Calculated properties

According to r2SCAN+rVV10 shifted to the HSE06 gap, LiCl2 (lithium chloride) in P-1, triclinic has a computed energy difference ΔE (absorption onset minus band gap) of 0.24 eV, a direct absorption onset at α = 10 μm⁻¹ of 4.58 eV, a coefficient of direct absorption for 589 nm light of 0.00 per μm and an ideal solar cell efficiency η (thickness L = 0.5 μm, direct absorption) of 0.0 %.
At the r2SCAN+rVV10 shifted to the HSE06 gap level, LiTlPuCl6 (lithium thallium plutonium chloride) in P-31c, trigonal shows a computed energy difference ΔE (absorption onset minus band gap) of 0.20 eV, a direct absorption onset at α = 10 μm⁻¹ of 4.48 eV, a coefficient of direct absorption for 589 nm light of 3.2 per μm and an ideal solar cell efficiency η (thickness L = 0.5 μm, direct absorption) of 19.1 %.